Crystal; Symmetry; Case; Theory; Shortest oxygen-vanadium distance [Å]; Shortest oxygen-nitrogen distance [Å]; off-centre distance of oxygen from the closest ideal vanadium site (vacated) [Å]
V2N; P-31m; O bound to the V vacancy, O next to 5 V and 2 N; r2SCAN; 1.97; 2.42; 1.94